Cu2AgTaSSe3 in Cm, #8
functional: mBJ
direction-averaged hole mass m_h (harmonic mean): 0.883 m₀

ScTeI in Pmmn, #59, two-dimensional (2D) nanosheet, 3-layer
functional: LDA
direction-averaged hole mass m_h (harmonic mean): 0.219 m₀

YCuOS in P4/nmm, #129
functional: HSE06
direction-averaged hole mass m_h (harmonic mean): 0.767 m₀

BiInSb2Te6 in Pm, #6
functional: MGGAC
direction-averaged hole mass m_h (harmonic mean): 0.236 m₀